Calculated properties

| Compound | Space group | Case | Theory | Remark | Result |
|---|---|---|---|---|---|
| Zr–N bond breaking by OH⁻(aq) in the Zr(OH)3-NHZr(OH)3 cluster model of an oxidized Zr nitride surface | - | hydrolytic pathway, 1 M etchant, 3 added explicit waters | r²SCAN-D4/SMD//B3LYP-D4 | this method missed its lab check; includes the metal's uptake of water; the metal may hold too few waters; forms with a further bridge, which can be much lower, were left out | Gibbs energy change ΔG for forming the prereaction complex from the separated reactants at 25 °C -151.4 kJ mol⁻¹; ΔG(separated reactants → product complex) at 25 °C -184.6 kJ mol⁻¹ |
| gas-phase protolysis Ir(MeCp)(chd) + N2H4 → Ir(NH2NH)(chd) + MeCpH | - | MeCpH: 1-methylcyclopentadiene, chd: 1,3-cyclohexadiene | r²SCAN-D4//ωB97X-D3(BJ) | the same calculation in ωB97M-V missed its lab check on transition metals' reaction enthalpies | ΔH of reaction at 298 K 136.9 kJ mol⁻¹ |
| ferroelectric lithium niobate | - | substitutional P impurity at the O site (P_O) | HSE06 | the host's gap is unsure; not checked against measurements | E(3+/1−) - E_VBM 4.08 eV; E_CBM - E(3+/1−) 1.15 eV |
| non-crystalline Si3N4 with surface concentrations [NH2] = 4.3 nm⁻² and [NH] = 4.3 nm⁻² | - | etch step (*N)2(*NH)SiF + H2O(g) → (*N)(*NH)SiF(OH) + *NH (H2O breaking the Si-N back bond (to *N)), Si site with initial bond lengths Si-F 1.61 Å and Si-N 1.70, 1.78, 1.82 Å, breaking the 1.82 Å bond, 1.16 nm² cell | transition-state theory on rev-vdW-DF2//r²SCAN+rVV10 | r2SCAN+rVV10 missed its lab check on barriers; its edge-sharing tetrahedra may be unusually reactive; one patch of a glass that a learned potential made; one site of one small amorphous model; the surface is metastable, as it has a lower form | log₁₀ of the barrier-crossing rate (s⁻¹ per free site) from the gas phase at 250 °C and 1 Torr -5.3; log₁₀ of the barrier-crossing rate (s⁻¹ per free site) from the gas phase at 600 °C and 1 Torr -2.6; log10(k/s⁻¹) for barrier crossing from the adsorbed state at 25 °C -11.4; log10(k/s⁻¹) for barrier crossing from the adsorbed state at 250 °C -1.6; log10(k/s⁻¹) for barrier crossing from the adsorbed state at 600 °C 3.5 |
| bare tungsten(110) | - | hexamethyldisilazane adsorbed, in-plane cell area 1.13 nm² | optB88-vdW//r²SCAN+rVV10 | not checked against measurements | E_ads of the molecule (negative = bound) -0.77 eV |
| monoclinic hafnia | P21/c, #14 | substitutional Al impurity at the Hf site (Al_Hf), C1-symmetric defect with net charge -1 | PBEsol at r²SCAN's lattice | - | ⟨d(Al–O)⟩ over 2 O neighbors of the defect Al 1.900 Å |
| tantalum carbide | Fm-3m, #225 | interstitial Cl (Cl_i), most stable site, Cl takes a site of C and pushes that atom out, Cl next to 6 C and 6 Ta, host C displaced off the lattice sites | r2SCAN | - | nearest Cl–C separation 2.41 Å; nearest Cl–Ta separation 2.43 Å; Cl–vacancy distance (vacancy on the nearest ideal C site) 0.15 Å |
| gas-phase reaction NbH(OEt)4 → Nb(OEt)3 + EtOH | - | - | PBE0-D3(BJ) | not checked against measurements | enthalpy change of the reaction at 298 K 218.4 kJ mol⁻¹; reaction entropy at 298 K and 1 bar 202 J/(mol K) |
| the reaction Al(CH3CH(CH2)CH3)Cl* → Al(CH3CH(CH2)CH3)* + Cl* on Al-terminated RuAl(100) | - | - | RPBE//rev-vdW-DF2 | this method puts whole depositions too far uphill | ΔE of reaction with adsorbates at infinite separation 0.38 eV |
| uncovered (100) face of Si0.5Ge0.5, reconstructed into asymmetric dimers with primitive (2×2) periodicity | - | Al atom (in C2H6Al; bonded to 2 C, and to Ge and Si of the surface) of reacted AlMe3 (split into C2H6Al (on Ge and Si) and CH3 (on Si)), at a coverage of 0.82/nm² | PBEsol ΔSCF on r²SCAN+rVV10 geometries | its lab check passed, but had no case like this; one random arrangement of the alloy; its calibration, in a metal, may not carry over; other products may be lower | BE(Al 2p3/2) relative to E_vac of the surface prior to adsorption (single-line experimental calibration) 78.82 eV |
| low-density a-InGaZnO4 model with ρ = 5.24 g·cm⁻³ | - | O atom (bonded to 2 In and 1 Ga at 1.95 to 2.16 Å), pristine structure from quench run 7 | r2SCAN | such values missed their lab check; a learned potential made the glass | ¹⁷O quadrupolar coupling constant C_Q 4.95 MHz; asymmetry ηQ of the quadrupole coupling tensor 0.47 |
| first intermediate in the aqueous cleavage of the Si-O bond of Si(OH)2-O in the ring Si(OH)2O(SiH2O) (a cluster model of strained SiO2) by OH⁻ | - | 3 further explicit waters, etchant at 1 mol/L, associative path; at this point: adduct | ωB97M-V/SMD//B3LYP-D4 | - | Si–O(leaving group) Wiberg bond index 0.50; IAO partial charge of the central Si 1.81 e; leaving-oxygen IAO charge -1.08 e |